r²SCAN+rVV10 gives ScPbPBr2 [P-6m2] a calculated energy band gap of 1.32 eV.
DFT-PBE gives Sc5VN6 [P-3m1] a near-Fermi-level density of states (DOS, window half-width ≈ 0.4 eV) of 0.211 states/eV per atom.
DFT-PBE predicts that ordered Ba0.5Sr0.5HfO3 [P4/mmm] (remark: doubtful) has a directionally averaged hole effective mass (harmonic mean) of 1.270 m₀.
HSE06@PBE gives SnPbO2 [Cmc21] (+4.5% biaxial strain in the (001) plane) a calculated Eg^dir of 2.453 eV.
DFT-PBE gives La2CuAl [P4/mmm] (-1% uniaxial strain along [001]) a lattice constant a of 3.682 Å, a c of 7.654 Å, a mass density of 5.895 g cm⁻³, an avg. NN distance rNN of 3.211 Å, a minimum distance from La to its nearest neighbors of 3.191 Å and a maximum first-shell La–neighbour separation r_max of 3.963 Å.
AM05 gives ordered Zr0.2Ti0.8N [Immm] (at 6 GPa) a near-Fermi-level density of states (DOS, window half-width ≈ 0.2 eV) of 0.379 states/eV per atom.
DFT-PBEsol predicts that Sr2HfRuO6 [I4/m] (+1.6% uniaxial strain along [100]) has a near-Fermi-level density of states (DOS, window half-width ≈ 0.2 eV) of 0.270 states/eV per atom, a spin polarization near the Fermi level of -91.80 %, a largest on-site spin moment of 1.382 μ_B, a ΔE vs. the undeformed cell of 1.905 meV per atom and a longitudinal stress in uniaxial tension (+) or compression (−) of 3.216 GPa.
PET-MAD-S 1.6 (machine-learned potential) predicts that YInGa4Al2N8 [Pm] (+2.4% uniaxial deformation along [100]) has a ΔE vs. the undeformed cell of 4.913 meV per atom and a longitudinal stress in uniaxial tension (+) or compression (−) of 5.368 GPa.